First-principles data

| Crystal | Symmetry | Theory | Result |
|---|---|---|---|
| hexagonal KNbCl6 | P-6c2, No. 188 | r2SCAN+rVV10 | theoretical density 2.37 g/cc; E_coh 3.70 eV atom⁻¹ |
| Ni3Fe3Se5S3 | Pm | r²SCAN | formation energy -0.38 eV atom⁻¹ |